First-principles data

* cubic In2O3 (space group Ia-3) in which Mn replaces 3.12% of the In atoms (9.5×10²⁰ cm⁻³), periodic supercell, dopant charge state q = 0, site next to 6 O, undoped r2SCAN cell parameters, site point group 2, SOC not included: TASK on r2SCAN geometries (remark: not checked against measurements; another form is close in energy, and other methods may prefer it) mean energy of the second-lowest minority-spin Mn d level in the conduction band (above the valence band edge) 5.89 eV, bottom of the second-lowest minority-spin Mn d level in the conduction band (above the valence band edge) 5.64 eV, top of the second-lowest minority-spin Mn d level in the conduction band (above the valence band edge) 6.09 eV, filling of the second-lowest minority-spin Mn d level in the conduction band 0.0 %, share on Mn of the second-lowest minority-spin Mn d level in the conduction band 54 %